First-principles data

Tb(SO4)(OH) (P21/c) was studied in r2SCAN meta-GGA, where its ΔE_f equals -2.3 eV/atom.

Zn2Ga4Al3 (P3m1) was studied in r2SCAN meta-GGA, where its ratio of absorption cross-section to particle volume for a small sphere suspended in water at wavelengths of 400 to 700 nm equals 1.5 μm²/μm³ and its ratio of absorption cross-section to particle volume for a small sphere suspended in water at wavelengths of 700 to 1350 nm equals 0.40 μm²/μm³.